crystal & symmetry & system & functional & remark & surface energy γ [J/m2] \\
\hline
TaCo6Si6 (10-11) surface & P6/mmm & 10.9 Å thick film & HSE & doubtful: it includes the strain energy of another functional's geometry & 2.51 \\
B5N4P & I-4 & (100) surface, 6.0 Å film & LDA & doubtful: it includes the strain energy of another functional's geometry & 3.51 \\
Ta6Zn7 (10-11) surface & R-3m & 8.5 Å thick film & MACE-MPA-0 (machine-learned potential) & - & 2.06 \\
Ta2Nb2C3 & R-3m & (10-11) surface, 10.7 Å film & GGA-PBEsol & doubtful: the cells may differ in a second way, such as a distortion that only some of them made, so their differences needn't come from the stated change & 3.30 \\
Li3TbBi2 (10-10) surface & P-3m1 & 8.0 Å thick film & MACE-MPA-0 (machine-learned potential) & - & 0.70 \\
Au5Ag6Zn (001) surface & Immm & 12.0 Å thick film & PET-OMat-S (machine-learned potential) & - & 0.82 \\
Hf6AlN & R-3 & (11-20) surface, 4.1 Å film & PET-OMAD-S (machine-learned potential) & - & 1.97 \\
NbCo3Al2 (101) surface & P4/mmm & 10.6 Å thick film & LDA & doubtful: it includes the strain energy of another functional's geometry & 3.06 \\
B2 YAl (110) surface & - & 7.6 Å thick film & r2SCAN+rVV10 & - & 1.36 \\
ScAu2AgGa2 & P-3m1 & (11-20) surface, 6.7 Å film & PET-OMAD-S (machine-learned potential) & - & 1.14 \\
Ca2CdSb2 (010) surface & Cmc21 & 8.6 Å thick film & BEEF-vdW & doubtful: it includes the strain energy of another functional's geometry & 0.59 \\
Ni8InSn2 (001) surface & Immm & 5.5 Å thick film & GGA-PBEsol & - & 2.06 \\
ZnAl4As4Se (11-20) surface & R3m & 6.0 Å thick film & vdW-DF3-opt2 & doubtful: it includes the strain energy of another functional's geometry & 0.85 \\
CaNi2Cu4 (101) surface & I4/mmm & 7.6 Å thick film & MACE-MPA-0 (machine-learned potential) & - & 1.39 \\
TiPdP (001) surface & Pnma & 14.6 Å thick film & MS-B86bl & doubtful: it includes the strain energy of another functional's geometry & 1.67 \\
AgCu4 & P4/nmm & (100) surface, 10.8 Å film & GGA-PBEsol & - & 1.64 \\
V3WAl2C2 & P3m1 & (11-20) surface, 7.3 Å film & r2SCAN+SOC & doubtful: it includes the strain energy of another functional's geometry & 2.91 \\
Co4PdNi (11-20) surface & P-6m2 & 3.8 Å thick film & BEEF-vdW & doubtful: it includes the strain energy of another functional's geometry & 2.13 \\
HfZrAsP (11-20) surface & P-3m1 & 7.4 Å thick film & GGA-PBEsol & - & 1.86 \\
MnNiCu2 (100) surface & I-4m2 & 5.4 Å thick film & PET-OMat-S (machine-learned potential) & - & 1.86 \\
PbSn2S2Se (110) surface & Cmc21 & 17.0 Å thick film & LAK & doubtful: it includes the strain energy of another functional's geometry & 0.05 \\
BeHgZnTe3 (010) surface & Imm2 & 6.4 Å thick film & r²SCAN & - & 0.29 \\
Rh3Sn (111) surface & Pm-3m & 4.5 Å thick film & PET-OMAD-S (machine-learned potential) & - & 1.61 \\
NiAs-type TiSe (11-20) surface & - & 10.1 Å thick film & LDA & doubtful: it includes the strain energy of another functional's geometry & 1.30 \\